tetragonal ordered AgIn0.5Ga0.5Te2 [I-4], temperature: 900, bands: hse06, carriers: electrons, doping: 19 by AMSET without the carriers' screening of phonons (r2SCAN's bands fitted to HSE06's, with spin-orbit coupling) => ratio of POP to total scattering rate for electrons in the pristine crystal at T = 900 K 88 %, 1/τ_POP (electrons, pure crystal, 900 K) 42.6 per ps, AMSET n-type conductivity at 900 K for n = 10¹⁹ cm⁻³ 273 S/cm, Seebeck coefficient calculated with AMSET at 900 K and an electron concentration of 10¹⁹ cm⁻³ -162 μV/K
trigonal NiTiTe2(20-21) [P-3m1] by DFT-r2SCAN => surface energy σ 0.39 J/m2
hexagonal Hf2ZrO3 [P-62m] by DFT-r2SCAN => fully quasi-harmonic mean linear thermal expansivity at T = 300 K computed with r2SCAN 6.9 ppm/K, percentage of the positive CTE contribution offset by negative-Grüneisen modes at 300 K (r2SCAN) 0.00 %, min. directional CLTE (r2SCAN, 300 K) 5.3 ppm/K, r2SCAN linear thermal expansion coefficient (LTEC) along the direction of maximum expansion at 300 K 9.5 ppm/K
tetragonal La5Bi2O6 [I4/mmm] by DFT-r2SCAN => magnetic moment 0.00 μB/atom
rhombohedral Ni6Zn [R-3] by DFT-r2SCAN => theoretical density 9.18 g cm⁻³, E_hull (compound itself excluded from the hull) 21 meV/atom, cohesive energy of the solid 4.23 eV/atom, density of states at the Fermi energy 1.05 per eV per atom
orthorhombic BeSiS3 [C222] by r2SCAN+rVV10 => G-modulus 47 GPa, tensile modulus 114 GPa
rhombohedral Ba7Bi8O24 [R32] by r2SCAN+rVV10 => theoretical density 7.85 g cm⁻³, E_hull (compound itself excluded from the hull) 9 meV/atom, cohesive energy of the solid 4.62 eV/atom, density of states at the Fermi energy 0.12 per eV per atom
chalcopyrite CdGeP2(001) [I-42d] by DFT-r2SCAN => surface energy σ 0.83 J/m2
ScZr3Be2B6 [P6/mmm] by DFT-r2SCAN => mean atomic volume 10.9 A^3/atom
Cu3ScS4 [I-42m] by DFT-r2SCAN => E_form -0.77 eV/atom
rhombohedral Ti4B4CN [R-3m] by DFT-r2SCAN => bulk modulus B 262 GPa
monoclinic NaY2Mg2AsS4 [C2/m] by DFT-r2SCAN => G-modulus 39 GPa, tensile modulus 98 GPa